Computed values

Formula; Symmetry; System; observed; Theory; Remark; Surface energy σ [J m⁻²]
BaO2Zn; P3121; (10-10) surface plane, 11.9 Å slab; -; PET-OMat-S (machine-learned potential); -; 0.76
Nb; -; (111) surface plane, 7.5 Å slab; Nb (Im-3m): mean surface energy = 2.1 J/m² (high temperature, printed temperature unit doubtful); PET-OMat-S (machine-learned potential); -; 2.25
MoNiPt; Imm2; (100) surface plane, 6.7 Å slab; -; DFT-PBEsol; -; 2.93
InN6Sc5; C2/m; (100) surface plane, 4.8 Å slab; -; optB88-vdW; doubtful: it includes the strain energy of another functional's geometry; 3.28
CoNiSi4; C2/m; (100) surface plane, 18.5 Å slab; -; DFT (LDA); doubtful: it includes the strain energy of another functional's geometry; 1.60
c-AsB; -; (110) surface plane, 20.4 Å slab; -; r2SCAN+D3(BJ); doubtful: it includes the strain energy of another functional's geometry; 1.81
K3P; P63/mmc; (0001) surface plane, 5.1 Å slab; -; DFT-PBE; -; 0.21
CaO6Sc2Zr; P21/c; (010) surface plane, 10.3 Å slab; -; DFT-PBEsol; -; 0.55
PtNiSi2; Pmn21; (100) surface, 3.5 Å film; -; PET-OMAD-S (machine-learned potential); -; 1.71
InBP2; R3m; (11-20) surface, 7.3 Å film; -; DFT (LDA); doubtful: it includes the strain energy of another functional's geometry; 0.36
MgSe2Zn; P63mc; (10-10) surface plane, 10.8 Å slab; -; CHGNet 0.3.0 (machine-learned potential); -; 0.36
Ga4AlPAs4; I-4m2; (100) surface, 4.0 Å film; -; DFT-PBEsol; -; 0.61
BCa3N3; P4/mmm; (110) surface plane, 10.0 Å slab; -; DFT-PBE; doubtful: it includes the strain energy of another functional's geometry; 0.65
MgO2Zn; P4/mmm; (110) surface plane, 6.4 Å slab; -; DFT-PBE; -; 0.72
AsCeGaNi2; I4mm; (100) surface plane, 6.1 Å slab; -; DFT-PBEsol; -; 1.61
Ni3Ru; Pmmn; (100) surface plane, 4.1 Å slab; -; PET-OMat-S (machine-learned potential); -; 2.02